Computed values

With HSE06, we obtain for ZnGaSnAs3 in C2221, No. 20 a net magnetization of 0.00 μ_B/atom.

Calculations on CuTiO3 in P-1, No. 2 with r2SCAN yield a net magnetization of 0.00 μ_B/atom.

Calculations on Th6Mn23-type Hf6Co23 with r2SCAN (remark: the magnetic order is undecided) yield a net magnetization of 1.14 μ_B/atom. Measurements on it find a saturation moment per atom of 0.523 μB (Th6Mn23 type).

With r2SCAN+D4, we obtain for As2Te2Se in C2/m, No. 12 a net magnetization of 0.00 μ_B/atom.

Calculations on GaHfNBr in Pmmn with r2SCAN+rVV10 yield a net magnetization of 0.00 μ_B/atom.

Calculations on ReGaGe in I4mm, No. 107 with r2SCAN+rVV10 yield a net magnetization of 0.00 μ_B/atom.

Calculations on Cs2Rb3KTa2O8 in P1, No. 1 with PBE0 yield a net magnetization of 0.00 μ_B/atom.

Calculations on Y3PS3 in R3c, No. 161 with r2SCAN yield a net magnetization of 0.00 μ_B/atom.

Calculations on In3SeS3 in R3m with PBEsol yield a net magnetization of 0.00 μ_B/atom.

With r2SCAN+rVV10, we obtain for Mn6Al5Si6 in Pmm2 a net magnetization of 0.18 μ_B/atom.

Calculations on Sc4SiBiTe2 in R-3m, No. 166 with r2SCAN yield a net magnetization of 0.00 μ_B/atom.

With r2SCAN, we obtain for Re14RuOs in P3m1, No. 156 a net magnetization of 0.00 μ_B/atom.